Crystal  Symmetry  System  expt.  Method  Remark  Result
W2FeB2  P4/mbm  -  -  DFT (PBEsol)  the magnetic order is undecided  net magnetic moment 0.33 μB/atom
Na4VO4F  P21  -  -  HSE06 hybrid DFT  -  calculated least direct gap 5.83 eV
cotunnite-type PbBr2  Pnma  -  formation enthalpy = -0.9628 eV/atom (orthorhombic, 298 K)  r2SCAN meta-GGA  -  formation energy -1.06 eV/atom
Y2SiBr2  R-3m  -  -  r2SCAN+rVV10  -  volume 28.5 Å³/atom
lanarkite-type Pb2O(SeO4)  -  -  -  DFT (PBE)  -  formation energy -1.00 eV/atom
Ba5(Se3)(HF2)2F6  P1  -  -  r2SCAN+rVV10  -  calculated least direct gap 1.67 eV
BaCdAs  Cmcm  -  -  a learned potential, which relaxed it where DFT didn't  -  volume, as a learned potential alone relaxes it 32.32 Å³ per atom; formation energy, as a learned potential alone relaxes it -0.685 eV per atom; energy above rivals, as a learned potential alone relaxes it 250 meV per atom
Cu2AlBS4  I-42m  -  -  r2SCAN+rVV10  -  volume 16.0 Å³/atom
LiLuO2  C2/m  -  -  r2SCAN meta-GGA  -  calculated band gap 4.58 eV
BaI2  Fd-3m  -  BaI2 (C23, Pnma): density = 5.15 g/cm³; BaI2 (Pnma): cohesive energy = 3.55 eV per atom (heats of formation)  r2SCAN meta-GGA  -  density 3.48 g/cm³; cohesive energy 3.53 eV/atom
UTa4N5  R-3m  -  -  r2SCAN meta-GGA  the magnetic order is undecided  net magnetic moment 0.20 μB/atom
Li3Pt  Pm-3m  -  -  r2SCAN meta-GGA  -  density 6.52 g/cm³; energy above competing phases 77 meV/atom; cohesive energy 2.96 eV/atom; states at Fermi level 0.31 per eV per atom
Hf3B4C  P63/mmc  -  -  r2SCAN meta-GGA  -  formation energy -1.04 eV/atom
AgTcF7  P-1  -  -  r2SCAN+rVV10  -  formation energy -1.97 eV/atom
CsFeGeO4  Cc  -  -  Slack's formula on r2SCAN's elastic constants  -  lattice thermal conductivity at 300 K by Slack's formula 1.1 W/(m K)
Fe3Os2  R-3m  -  -  r2SCAN meta-GGA  -  density 14.03 g/cm³; energy above competing phases 146 meV/atom; cohesive energy 5.90 eV/atom; states at Fermi level 0.66 per eV per atom
Fe(OH)2Cl·H2O  P1  -  -  r2SCAN meta-GGA  -  formation energy -1.12 eV/atom
Co2(OH)3Br  R-3m  -  -  DFT (PBE)  -  formation energy -0.78 eV/atom
Mg2Al2Se5  P-3m1  -  -  HSE06 hybrid DFT  -  calculated band gap 2.14 eV
LiRhGa2  Fm-3m  -  -  r2SCAN meta-GGA  -  density 7.64 g/cm³; cohesive energy 3.75 eV/atom; states at Fermi level 0.34 per eV per atom
LiTlO2  I-42d  -  -  r2SCAN meta-GGA  -  volume 13.7 Å³/atom
SnIr2Se5  P2/m  -  -  r2SCAN+rVV10  -  formation energy -0.46 eV/atom
MnI2  Pbcn  -  -  r2SCAN+U+rVV10  -  volume 33.2 Å³/atom
LuZr2CuGa2  Cmcm  NSP calculation  -  r2SCAN meta-GGA  -  density 7.95 g/cm³; cohesive energy 4.69 eV/atom; states at Fermi level 0.934 per eV per atom